{"compound": "triclinic Ba2CaCo8O14Y", "space_group": "No. 1", "method": "r2SCAN+U", "field gradient Vzz (Ca) [×10²¹ V/m²]": -0.73, "field gradient's asymmetry (Ca)": 0.71, "quadrupole coupling size (Ca) [MHz]": 0.721, "highest NQR line (Ca) [MHz]": 0.146, "field gradient Vzz (Y) [×10²¹ V/m²]": -2.59, "field gradient's asymmetry (Y)": 0.93}